r2SCAN+rVV10 gives Mo(110)/LiNbO$_3$(11−20) (lithium niobate structure) an equilibrium interfacial distance d$_0$ of 1.42 Å.